Calculated properties

Pt(CH3)2(CO)2(g) + 2 N2O(g) → Pt(s) + 4 CO(g) + 3 H2(g) + 2 N2(g) by rev-vdW-DF2 (remark: this method missed its lab check, putting depositions too far uphill) => electronic reaction energy -0.68 eV, reaction free energy with each gas at 1 bar (200 °C) -5.27 eV, reaction free energy with each gas at 1 bar (300 °C) -6.05 eV, reaction free energy with each gas at 1 bar (400 °C) -6.84 eV
bare Pd(111), reacted AsH3 (split into As (on Pd) and 3 × H (on Pd)), coverage 0.95 per nm² by r2SCAN on r2SCAN+rVV10 geometries (remark: other products may be lower) => work function with the adsorbate 5.18 eV
single Pt adatom on the Ir(100) surface by DFT (PBEsol) (remark: the same calculation in r2SCAN+rVV10 missed its lab check on barriers) => hopping diffusion barrier in the easiest direction 1.072 eV, barrier for exchange with a surface atom 1.169 eV
wurtzite AlN (space group P63mc), Be on Al's site next to Sc on Al's site, charge 0, spin 1/2, about C1 symmetry, nucleus: Al with 4 N at 1.87 to 1.90 Å, 1.88 Å from the atom with the most spin, the higher in isotropic coupling's size of 2 such by r2SCAN on HSE06 geometries (remark: the isotropic part lacks core polarization) => isotropic ²⁷Al hyperfine coupling a -27.7 MHz, axial ²⁷Al hyperfine coupling b (A∥ = a + 2b) 0.77 MHz